Computed values

compound	symmetry	system	method	remark	result
Mo1 N1 Ti1	P31m	-	PET-OMat-S (machine-learned potential)	-	atomic volume 12.2 Å³/atom
Ti3TaSe6Te2	P2/m	on the lattice of Hf3TaSe6Te2	HSE06	-	N(E) within ~0.4 eV of E_F 0.385 states/eV per atom
In2Al4AsSb5	P3m1	on the lattice of Ga2Al4AsSb5	HSE06	-	theoretical min. direct gap 0.576 eV
Ga3AlP2Sb2	P3m1	-	r2SCAN	-	formation energy per atom -0.29 eV per atom
As1 Cd1 N1 Si1	I2_12_12_1	-	PBEsol	-	ρ_calc 5.527 g/cc; average nearest-neighbor distance 2.090 Å; lattice parameter along the a axis 5.159 Å; lattice constant b 5.752 Å; lattice parameter c 9.292 Å; As–neighbour distance averaged over the 4 closest atoms 2.445 Å
Mn2 Ni1 Pt9	P-3m1	-	PBEsol	-	ρ_calc 18.56 g/cc; average nearest-neighbor distance 2.717 Å; lattice parameter along the a axis 5.452 Å; lattice parameter c 6.687 Å; Mn–neighbour distance averaged over the 12 closest atoms 2.730 Å; Ni–neighbour distance averaged over the 12 closest atoms 2.724 Å
C1 N1 Ru1 W1	Pmn2_1	-	r2SCAN	-	formation energy per atom 0.06 eV per atom
Ca1 O4 Zn3	R3m	-	LDA	-	formation energy per atom -1.92 eV per atom
Mn2CoGa	P4mm	on the lattice of Mn2CoAl	mTASK	-	N(E) within ~0.2 eV of E_F 0.624 states/eV per atom; mean magnitude of the group velocity on the Fermi surface 3.455 10⁵ m/s; electron spin polarization in an energy window around E_F -52.10 %; maximum local spin moment 3.874 μ_B
SrAu2P	I-4m2	-	optB88-vdW	-	atomic volume 23.6 Å³/atom
pyrochlore Lu2Sn2O7	-	-	HISS+SOC	-	theoretical min. direct gap 5.357 eV
C1 Hf1 Nb2	Cmmm	-	r2SCAN	-	ρ_calc 9.709 g/cc; average nearest-neighbor distance 2.210 Å; lattice parameter along the a axis 4.744 Å; lattice constant b 8.755 Å; lattice parameter c 3.099 Å; ⟨d⟩ from the Nb site to its 2 NNs 2.156 Å
ordered Ba0.5Ca0.5F	R-3m	-0.8% uniaxial strain along [11-20]	r2SCAN	-	lattice parameter c 18.94 Å; ρ_calc 3.407 g/cc; average nearest-neighbor distance 2.357 Å; distance from calcium to the closest atom in its first coordination shell 2.248 Å; longest Ca–neighbour distance in the first coordination sphere 2.248 Å; mean transverse strain ε_trans 0.257 %
Al2 Ga1 V3 Zn6	C2/m	-	PBEsol	without LO-TO splitting	top zone-centre optical mode 354 cm^-1
Ca2 In1 O6 Sb1	C2/m	+1.6% biaxial strain in the (100) plane	r2SCAN	without LO-TO splitting	top zone-centre optical mode 721 cm^-1
MgCdSc8Zr2	I4/mmm	+1.6% biaxial strain in the (110) plane	PBEsol	-	N(E) within ~0.4 eV of E_F 1.429 states/eV per atom; strain energy 4.906 meV/atom; mean in-plane stress σ_∥ (positive = tensile) 2.021 GPa
ordered Sc2Se1.75S1.25	C2	-	HSE06	doubtful: it includes the strain energy of another functional's geometry	enthalpy of mixing ΔH_mix from the Fddd end members Sc2S3 and Sc2Se3 7.947 meV/atom
Ba2 Ga3 In2 Si3	C2	-	HSE06	doubtful: it includes the strain energy of another functional's geometry	formation energy per atom -0.24 eV per atom
Be1 Se3 Zn2	P3m1	-	sX-LDA	-	theoretical min. direct gap 2.857 eV
ordered Sn0.25Si0.75	P2/m	-	r2SCAN	-	atomic volume 23.4 Å³/atom
Ga1 In1 S1 Se2 Te1 Zn1	P1	-	DD-RSH-CAM	-	theoretical VBM–CBM gap 2.35 eV
Cu2 Ni1 Pt1	P4/mmm	-	MACE-MPA-0 (machine-learned potential)	-	frequency of the lowest Γ-point optical mode (negative values denote imaginary frequencies) 125.9 cm^-1
Cr1 Hf2 N3	Immm	+1.5% biaxial strain in the (001) plane	PBEsol	-	atomic volume 10.8 Å³/atom
Mo3WN8	P-6m2	-	PBEsol	-	static dielectric constant 14.8